Computed values

| compound | space group | functional | remark | energy of mixing from Cs4NiO4 and K4NiO4 in the C2/m structure [meV/atom] |
|---|---|---|---|---|
| CsK3NiO4 | Cm | optPBE-vdW | doubtful: it includes the strain energy of another functional's geometry | 14.82 |
| monoclinic Cs3KNiO4 | Cm, no. 8 | optPBE-vdW | doubtful: it includes the strain energy of another functional's geometry | 10.40 |